- BaCaIrGa (R3m), (11-20) surface, 8.6 Å film: DFT (PBEsol) near-Fermi-level density of states (DOS, window half-width ≈ 0.2 eV) 0.639 states/eV per atom
- Ag1 Cs6 Cu1 K4 Sb4 (P2/m): SevenNet-0 (machine-learned potential) cell volume per atom 42.7 Å³/atom
- ZrS2Br2, neutral Zr vacancy in a sheet, 30-atom cell: DFT (PBEsol) conduction band minimum below the vacuum level 5.88 eV
- In2 N1 Zr6 (Fm-3m): DFT (PBEsol) cell volume per atom 19.7 Å³/atom
- ordered Ba₀.₅Sr₀.₅F (R-3m), (11-20) surface plane, 6.6 Å thick film: HSE06 hybrid DFT work function 2.09 eV
- Cd1 Cu2 S2 Se2 Si1 (C2), mercury incorporated on the cadmium sublattice, 1 in every 4 substituted: PET-OMat-S+D3(BJ) (machine-learned potential) energy of substitution 0.83 eV
- Al2 Ge1 Mg1 O6 (C2/c), (110) surface plane, 12.5 Å thick film: HSE06 hybrid DFT calculated bandgap 3.59 eV
- Cu2 Se3 Zr1 (P2₁/m): mBEEF (remark: doubtful: it includes the strain energy of another functional's geometry) formation energy from the elements -0.78 eV per atom